Computed values

| Crystal | Space group | Method | Result |
|---|---|---|---|
| titanium molybdenum carbide Ti5MoC6 | C2/m, no. 12 | r2SCAN | electric field gradient (EFG) V_zz at molybdenum nuclei 0.52 ×10²¹ V/m²; EFG asymmetry parameter η at the Mo site 0.22; absolute value of eQV_zz/h at the molybdenum nucleus 0.274 MHz; highest NQR transition frequency for Mo 0.082 MHz |
| strontium lanthanum manganese oxide Sr4LaMn5O15 | C2/m, no. 12 | r2SCAN+U | electron density-of-states effective mass 1.1 mₑ; effective DOS N_c (T = 300 K) 3.1e+19 per cm³; spacing of the two lowest conduction bands in the spin channel of the CBM 0.18 eV; valence-band hole effective mass 0.21 mₑ; valence band DOS mass 1.1 mₑ; 300 K effective density of valence-band states N_V 3e+19 per cm³ |
| copper mercury plutonium oxide CuHgPu2O8 | Pm, no. 6 | r2SCAN | energy above the ground-state hull 81 meV/atom; cohesive energy (E_coh) 4.71 eV per atom; ρ 9.04 g cm⁻³; formation energy per atom including spin-orbit coupling -1.974 eV per atom |
| hafnium manganese antimonide HfMnSb | Pnma, no. 62 | r2SCAN | average volume per atom 19.1 Å³ per atom |